DFT results

compound & symmetry & case & theory & remark & result & experiment \\
\hline
ScTeI & Pmmn, no. 59 & 2D sheet, 2 layers thick & DFT-LDA & - & E$_{vac}$ − E$_{VBM}$ 5.35 eV & - \\
ordered LuSe$_{0.75}$S$_{0.25}$ & Pm$\bar{3}$m, no. 221 & - & hybrid DFT (HSE06) & - & enthalpy of formation -1.77 eV per atom & - \\
Ca$_{8}$As$_{5}$S & I$\bar{4}$, no. 82 & tin replacing arsenic (site 2 of 2), site fraction 1/10 & DFT (PBEsol) & - & electronic density of states near the Fermi level (within about 0.4 eV) 0.138 states/eV per atom & - \\
ScZrZn$_{2}$ & P4/mmm, no. 123 & (110) surface, 4.6-Å-thick slab & DFT (r2SCAN) & - & average nearest-neighbor distance 2.789 Å; film thickness (nucleus to nucleus) 2.908 Å; smallest interatomic separation 2.778 Å & - \\
Co$_{2}$PtNi$_{8}$ & C2/m, no. 12 & (001) surface, 10.7-Å-thick slab & HISS & doubtful: it includes the strain energy of another functional's geometry & surface energy per unit area 1.37 J/m^2 & - \\
ordered ZnSe$_{0.2}$Te$_{0.8}$ & Cm, no. 8 & - & DFT (PBEsol) & - & m$_{h}$* (harmonic average over directions) 0.198 m_e & - \\
BaRhBiO6 & P312 & - & hybrid DFT (HSE06) & - & calculated HOMO-LUMO energy gap ΔE$_{HL}$ 1.191 eV; maximum site-projected spin moment 1.142 μB & - \\
CuAu-ordered copper aluminum diselenide & - & lead replacing copper, site fraction 1/8 & MS-B86bl & - & calculated maximum bandgap in the neighbourhood of the Fermi energy 1.010 eV; calculated HOMO-LUMO energy gap ΔE$_{HL}$ 0.000 eV & undoped CuAlSe2 (phase not stated): band gap 2.65 eV (110 K, direct, A transition, phase-shift-difference spectroscopy) \\